Simulation summary

When orthorhombic TiNbMo<sub>2</sub> (#44) is calculated with MACE-MPA-0 (machine-learned potential), the formation energy from the elements is -0.12 eV per atom. When Ge3Si11 (Imm2) is calculated with SCAN (remark: doubtful: it includes the strain energy of another functional's geometry), the formation energy from the elements is 0.02 eV per atom. When CSi3 (R3m) is calculated with PET-MAD-S 1.6 (machine-learned potential), the formation energy from the elements is 0.27 eV per atom. When a free-standing 2D crystal of 2H-WTe<sub>2</sub> (1-layer slab) is calculated with DFT (LDA), the formation energy from the elements is -0.07 eV per atom. When trigonal Y<sub>3</sub>Sc<sub>2</sub>InN<sub>6</sub> (#156) is calculated with PET-OMat-S+D3(BJ) (machine-learned potential), the formation energy from the elements is -1.62 eV per atom. When FeB-type TiSi (#62) is calculated with DFT-PBE (remark: doubtful: it includes the strain energy of another functional's geometry), the formation energy from the elements is -0.77 eV per atom. Experimentally, it has a formation enthalpy of -39.2 kcal/mol (298 K). We ran SevenNet-0 (machine-learned potential) on FeCo3 (P2/m) and found that its formation energy from the elements is 0.01 eV per atom. When orthorhombic CoNi<sub>2</sub>Ge<sub>6</sub> (#71) is calculated with DFT-PBE, the formation energy from the elements is -0.17 eV per atom. When a sheet of ScSbSe2Te (R3m) (1 layer) is calculated with PBE+D3(BJ), the formation energy from the elements is -0.73 eV per atom. When tetragonal NaBiSe<sub>2</sub> (#141) is calculated with DFT (LDA), the formation energy from the elements is -0.70 eV per atom. When rhombohedral InGaS<sub>3</sub> (#155) is calculated with SevenNet-l3i5+D3(BJ) (machine-learned potential), the formation energy from the elements is -0.63 eV per atom. We ran revPBE on Si2CGe (R3m) (remark: doubtful: it includes the strain energy of another functional's geometry) and found that its formation energy from the elements is 0.42 eV per atom. We ran DFT-PBE on a free-standing 2D crystal of monoclinic ZrMoS<sub>4</sub> (#8) (1-layer slab) (remark: doubtful: it includes the strain energy of another functional's geometry) and found that its formation energy from the elements is -1.10 eV per atom. We ran WC on Cd4S3Te (Pmm2) and found that its formation energy from the elements is -0.55 eV per atom. When ilmenite NaBiO<sub>3</sub> (#148) is calculated with PW91, the formation energy from the elements is -1.12 eV per atom. When Pd4Si3Ge (Pm) is calculated with MS2 (remark: doubtful: it includes the strain energy of another functional's geometry), the formation energy from the elements is -0.47 eV per atom.